According to r2SCAN, a Zn atom (bonded to 6 O; 3.46 Å from the defect) at an O vacancy (charge 0; the missing O was bonded to 2 In and 2 Ga; nearest metals In at 1.6 Å, Ga at 2.0 Å, Ga at 2.4 Å, In at 2.6 Å and Zn at 2.9 Å) in InGaZnO4 in the amorphous state (remark: not checked against measurements; a learned potential made the glass; with the core hole its sign may differ) has an initial-state Zn 1s binding-energy shift (relative to its element's mean in the defect-free film) of -0.36 eV and an initial-state Zn 1s binding-energy shift (relative to the same atom without the defect) of 0.11 eV.
At the r2SCAN level, a Si dangling bond (backed by three O) near the interface of SiO2 on Si0.5Ge0.5(001) strained to Si (3.6 Å into the amorphous SiO2 from interface 2, total charge +1, reaction: Si-H + H on an anion → bare Si + H2) (remark: one path at one site in one model; the same calculation in HSE06 missed its lab check) shows an energy of the initial state relative to the neutral dangling bond alone, H2 in the gas and a hole at the valence edge of Si0.5Ge0.5 of 0.12 eV, an energy of the transition state relative to the neutral dangling bond alone, H2 in the gas and a hole at the valence edge of Si0.5Ge0.5 of 0.81 eV and an energy of the final state relative to the neutral dangling bond alone, H2 in the gas and a hole at the valence edge of Si0.5Ge0.5 of 0.49 eV.